- Rh2O3(II)-type Fe2O3 (Pbcn, No. 60): r2SCAN+U ρ_calc 5.38 g/cm3, formation energy ΔEcp relative to the most competing phases 58 meV atom⁻¹; vs experiment: Fe2O3 (hematite, R-3c): density 5.2 g/cm³ (298 K)
- CaPr2ErZn2 (P4/mmm): r²SCAN ρ_calc 5.96 g/cm3, formation energy ΔEcp relative to the most competing phases 19 meV atom⁻¹, total DOS at the Fermi energy 0.73 per eV per atom
- Au3 Ba3 In1 O6 (R-3m, No. 166): r²SCAN ρ_calc 7.30 g/cm3, formation energy ΔEcp relative to the most competing phases 109 meV atom⁻¹, crystal binding energy relative to isolated atoms 4.44 eV/atom
- As2 Ga2 Ge1 (Imm2, No. 44): r2SCAN+rVV10 ρ_calc 5.32 g/cm3, formation energy ΔEcp relative to the most competing phases 35 meV atom⁻¹, crystal binding energy relative to isolated atoms 3.57 eV/atom
- Ge1 Se3 Zn1 (C222, No. 21): r2SCAN+rVV10 ρ_calc 5.11 g/cm3, formation energy ΔEcp relative to the most competing phases 20 meV atom⁻¹, crystal binding energy relative to isolated atoms 3.26 eV/atom
- H3 P3 Si5 (P6_3, No. 173): r²SCAN ρ_calc 1.67 g/cm3, crystal binding energy relative to isolated atoms 3.75 eV/atom
- Cu2 O3 (Fdd2, No. 43): r²SCAN ρ_calc 5.89 g/cm3, formation energy ΔEcp relative to the most competing phases 82 meV atom⁻¹
- Al2 B1 Re3 (P4_132, No. 213): r²SCAN ρ_calc 13.22 g/cm3, formation energy ΔEcp relative to the most competing phases 295 meV atom⁻¹, crystal binding energy relative to isolated atoms 6.08 eV/atom, total DOS at the Fermi energy 0.86 per eV per atom
- Sb10 Sr11 (Immm, No. 71): r2SCAN+rVV10 ρ_calc 5.07 g/cm3, crystal binding energy relative to isolated atoms 3.55 eV/atom, total DOS at the Fermi energy 0.083 per eV per atom
- Fe3 Mn2 Ni3 (P-4m2, No. 115): r²SCAN ρ_calc 7.84 g/cm3, formation energy ΔEcp relative to the most competing phases 77 meV atom⁻¹, crystal binding energy relative to isolated atoms 4.40 eV/atom, total DOS at the Fermi energy 0.52 per eV per atom
- As1 Si1 Ta1 (P4/nmm, No. 129): r²SCAN ρ_calc 9.77 g/cm3, formation energy ΔEcp relative to the most competing phases -48 meV atom⁻¹, crystal binding energy relative to isolated atoms 5.71 eV/atom, total DOS at the Fermi energy 0.24 per eV per atom
- Ba1 Nb3 S6 (P-62m, No. 189): r²SCAN ρ_calc 4.35 g/cm3, formation energy ΔEcp relative to the most competing phases -77 meV atom⁻¹, crystal binding energy relative to isolated atoms 5.52 eV/atom, total DOS at the Fermi energy 0.32 per eV per atom